Calculated properties

GFN1-xTB (tight binding) run on trigonal Mo4S3Se5 (space group P3m1), P3m1 order with 10% unlike pairs (remark: doubtful: it relaxed to a cell whose proportions differ from the given one's by over 8%) finished: energy relative to the P3m1 order with 15% unlike pairs = -10.73 meV/atom